Computed values

Sc2Mn2Ni15 [R-3m] was studied in r2SCAN, where its average atomic basin volume of scandium from Bader analysis equals 10.8 Å^3, its average atomic basin volume of manganese from Bader analysis equals 11.3 Å^3 and its average atomic basin volume of nickel from Bader analysis equals 12.4 Å^3.
BaMg2Ir [Cmcm] was studied in r2SCAN, where its average atomic basin volume of barium from Bader analysis equals 30.6 Å^3, its average atomic basin volume of magnesium from Bader analysis equals 12.4 Å^3 and its average atomic basin volume of iridium from Bader analysis equals 48.8 Å^3.
Nb6VRh [Pm-3] was studied in r2SCAN, where its average atomic basin volume of niobium from Bader analysis equals 16.9 Å^3, its average atomic basin volume of vanadium from Bader analysis equals 14.4 Å^3 and its average atomic basin volume of rhodium from Bader analysis equals 21.6 Å^3.
Within r2SCAN+U, AlWO4 [C2/m] is found to have an average atomic basin volume of aluminum from Bader analysis of 3.2 Å^3, an average atomic basin volume of tungsten from Bader analysis of 9.3 Å^3 and an average atomic basin volume of oxygen from Bader analysis of 11.7 Å^3.
Within r2SCAN+rVV10, RbBaCuCl4 [P2_1/m] is found to have an average atomic basin volume of rubidium from Bader analysis of 28.1 Å^3, an average atomic basin volume of barium from Bader analysis of 25.9 Å^3, an average atomic basin volume of copper from Bader analysis of 14.2 Å^3 and an average atomic basin volume of chlorine from Bader analysis of 31.6 Å^3.
Within r2SCAN, Mg3PdZn2 [P4/mmm] is found to have an average atomic basin volume of magnesium from Bader analysis of 6.0 Å^3, an average atomic basin volume of palladium from Bader analysis of 27.9 Å^3 and an average atomic basin volume of zinc from Bader analysis of 27.1 Å^3.
Within r2SCAN+rVV10, InVTe3 [P2_1/m] is found to have an average atomic basin volume of indium from Bader analysis of 22.8 Å^3, an average atomic basin volume of vanadium from Bader analysis of 12.5 Å^3 and an average atomic basin volume of tellurium from Bader analysis of 36.8 Å^3.
Within r2SCAN, Ba2AlGe [Amm2] is found to have an average atomic basin volume of barium from Bader analysis of 33.1 Å^3, an average atomic basin volume of aluminum from Bader analysis of 31.8 Å^3 and an average atomic basin volume of germanium from Bader analysis of 42.9 Å^3.
FrHgPo [Immm] was studied in r2SCAN+rVV10, where its average atomic basin volume of francium from Bader analysis equals 44.0 Å^3, its average atomic basin volume of mercury from Bader analysis equals 33.9 Å^3 and its average atomic basin volume of polonium from Bader analysis equals 53.1 Å^3.
Ta5Ga2Al [I4/mcm] was studied in r2SCAN, where its average atomic basin volume of tantalum from Bader analysis equals 17.2 Å^3, its average atomic basin volume of gallium from Bader analysis equals 17.1 Å^3 and its average atomic basin volume of aluminum from Bader analysis equals 12.1 Å^3.
Within r2SCAN, Ta4AuC3 [P6_3/mmc] is found to have an average atomic basin volume of tantalum from Bader analysis of 11.9 Å^3, an average atomic basin volume of gold from Bader analysis of 22.1 Å^3 and an average atomic basin volume of carbon from Bader analysis of 11.3 Å^3.
Y4PdS2 [Cmcm] was studied in r2SCAN, where its average atomic basin volume of yttrium from Bader analysis equals 18.3 Å^3, its average atomic basin volume of palladium from Bader analysis equals 39.5 Å^3 and its average atomic basin volume of sulfur from Bader analysis equals 27.2 Å^3.
Ta6Ru5Rh [C2/m] was studied in r2SCAN, where its average atomic basin volume of tantalum from Bader analysis equals 13.6 Å^3, its average atomic basin volume of ruthenium from Bader analysis equals 17.9 Å^3 and its average atomic basin volume of rhodium from Bader analysis equals 18.2 Å^3.
Within r2SCAN+rVV10, C18H18O [P2_1] is found to have an average atomic basin volume of carbon from Bader analysis of 10.5 Å^3, an average atomic basin volume of hydrogen from Bader analysis of 6.5 Å^3 and an average atomic basin volume of oxygen from Bader analysis of 17.9 Å^3.
Within r2SCAN, ordered Mg0.25Zn0.75Al3 [P4/mmm] is found to have an average atomic basin volume of magnesium from Bader analysis of 5.7 Å^3, an average atomic basin volume of zinc from Bader analysis of 17.3 Å^3 and an average atomic basin volume of aluminum from Bader analysis of 16.6 Å^3.
K3Na3SrI8 [R-3m] was studied in r2SCAN+rVV10, where its average atomic basin volume of potassium from Bader analysis equals 22.5 Å^3, its average atomic basin volume of sodium from Bader analysis equals 10.4 Å^3, its average atomic basin volume of strontium from Bader analysis equals 20.4 Å^3 and its average atomic basin volume of iodine from Bader analysis equals 58.7 Å^3.
Within r2SCAN, Li2B4O7 [I4_1cd] is found to have an average atomic basin volume of lithium from Bader analysis of 3.4 Å^3, an average atomic basin volume of boron from Bader analysis of 1.4 Å^3 and an average atomic basin volume of oxygen from Bader analysis of 14.9 Å^3.
NbHTeS [R3m] was studied in r2SCAN+rVV10, where its average atomic basin volume of niobium from Bader analysis equals 12.1 Å^3, its average atomic basin volume of hydrogen from Bader analysis equals 4.6 Å^3, its average atomic basin volume of tellurium from Bader analysis equals 29.2 Å^3 and its average atomic basin volume of sulfur from Bader analysis equals 23.9 Å^3.
Within r2SCAN+rVV10, Ti2IrTe6 [C2/m] is found to have an average atomic basin volume of titanium from Bader analysis of 10.8 Å^3, an average atomic basin volume of iridium from Bader analysis of 19.8 Å^3 and an average atomic basin volume of tellurium from Bader analysis of 33.8 Å^3.
Sc3Ru2Cu [P4/mmm] was studied in r2SCAN, where its average atomic basin volume of scandium from Bader analysis equals 10.5 Å^3, its average atomic basin volume of ruthenium from Bader analysis equals 23.4 Å^3 and its average atomic basin volume of copper from Bader analysis equals 21.0 Å^3.
Sc2AlCrS6 [R3] was studied in r2SCAN, where its average atomic basin volume of scandium from Bader analysis equals 10.1 Å^3, its average atomic basin volume of aluminum from Bader analysis equals 4.9 Å^3, its average atomic basin volume of chromium from Bader analysis equals 10.0 Å^3 and its average atomic basin volume of sulfur from Bader analysis equals 26.1 Å^3.
Within r2SCAN+U+rVV10, Ra2NiBr6 [P2_1/c] is found to have an average atomic basin volume of radium from Bader analysis of 31.3 Å^3, an average atomic basin volume of nickel from Bader analysis of 11.0 Å^3 and an average atomic basin volume of bromine from Bader analysis of 33.7 Å^3.
Within r2SCAN+rVV10, MnAuSe2 [Ibam] is found to have an average atomic basin volume of manganese from Bader analysis of 11.3 Å^3, an average atomic basin volume of gold from Bader analysis of 24.9 Å^3 and an average atomic basin volume of selenium from Bader analysis of 28.3 Å^3.
Sc7GeS5 [Cmcm] was studied in r2SCAN, where its average atomic basin volume of scandium from Bader analysis equals 12.0 Å^3, its average atomic basin volume of germanium from Bader analysis equals 33.6 Å^3 and its average atomic basin volume of sulfur from Bader analysis equals 24.7 Å^3.
YbMnGe [Pnma] was studied in r2SCAN, where its average atomic basin volume of ytterbium from Bader analysis equals 16.8 Å^3, its average atomic basin volume of manganese from Bader analysis equals 16.2 Å^3 and its average atomic basin volume of germanium from Bader analysis equals 27.1 Å^3.
MgPoO3 [Pnma] was studied in r2SCAN, where its average atomic basin volume of magnesium from Bader analysis equals 4.7 Å^3, its average atomic basin volume of polonium from Bader analysis equals 15.5 Å^3 and its average atomic basin volume of oxygen from Bader analysis equals 13.4 Å^3.
Sc2TiPtN [P4/mmm] was studied in r2SCAN, where its average atomic basin volume of scandium from Bader analysis equals 10.3 Å^3, its average atomic basin volume of titanium from Bader analysis equals 10.9 Å^3, its average atomic basin volume of platinum from Bader analysis equals 33.4 Å^3 and its average atomic basin volume of nitrogen from Bader analysis equals 12.4 Å^3.
Within r2SCAN, Er2Ni2In [Cmmm] is found to have an average atomic basin volume of erbium from Bader analysis of 16.4 Å^3, an average atomic basin volume of nickel from Bader analysis of 17.8 Å^3 and an average atomic basin volume of indium from Bader analysis of 29.5 Å^3.
Within r2SCAN, Sr4CaMg3 [Pmmm] is found to have an average atomic basin volume of strontium from Bader analysis of 27.5 Å^3, an average atomic basin volume of calcium from Bader analysis of 39.9 Å^3 and an average atomic basin volume of magnesium from Bader analysis of 56.5 Å^3.
Within r2SCAN, Sc4AuC2Bi [P-6m2] is found to have an average atomic basin volume of scandium from Bader analysis of 10.7 Å^3, an average atomic basin volume of gold from Bader analysis of 28.6 Å^3, an average atomic basin volume of carbon from Bader analysis of 18.6 Å^3 and an average atomic basin volume of bismuth from Bader analysis of 34.0 Å^3.
Within r2SCAN+rVV10, AgIn3Sn2Se8 [R3m] is found to have an average atomic basin volume of silver from Bader analysis of 24.5 Å^3, an average atomic basin volume of indium from Bader analysis of 17.4 Å^3, an average atomic basin volume of tin from Bader analysis of 22.6 Å^3 and an average atomic basin volume of selenium from Bader analysis of 32.0 Å^3.
Within r2SCAN, K3MnCrO8 [R3m] is found to have an average atomic basin volume of potassium from Bader analysis of 18.6 Å^3, an average atomic basin volume of manganese from Bader analysis of 7.0 Å^3, an average atomic basin volume of chromium from Bader analysis of 7.1 Å^3 and an average atomic basin volume of oxygen from Bader analysis of 16.6 Å^3.